- Ge₂AsP (#8), sheet, 1 layer: DFT (LDA) electron affinity 4.12 eV
- TiGeSi (C2/c), (001) surface, 8.7 Å film: DFT-PBE surface energy 1.67 J/m2